pseudowollastonite-type SrGeO3 [C2/c] | r²SCAN | formation enthalpy -2.52 eV atom⁻¹
GeSe2 [P-3m1] | r2SCAN+D4 | formation enthalpy -0.17 eV atom⁻¹ [measured: GeSe2 (phase not stated): formation enthalpy -90 kJ/mol (298 K)]
CsMg4Sb3 [#123] | r2SCAN+rVV10 | formation enthalpy -0.63 eV atom⁻¹
La17GdO24Cl6 [#1] | r²SCAN | formation enthalpy -3.57 eV atom⁻¹